Simulation summary

Crystal & Space group & Theory & Remark & Energy relative to the composition-weighted average of YNbO₄ and ScNbO₄ in their I41/a forms [meV atom⁻¹] \\
\hline
YScNb₂O₈ (yttrium scandium niobium oxide) & No. 82 & DFT-LDA & doubtful: it includes the strain energy of another functional's geometry & 13.18 \\